Simulation summary

crystal  space group  system  functional  average nearest-neighbor distance [Å]  film thickness measured between the outermost atomic centers [Å]  shortest interatomic distance d$_{min}$ [Å]
ThMn2Ge2  I4/mmm  (100) surface, 4.0 Å film  GGA-PBEsol  2.495  2.737  2.396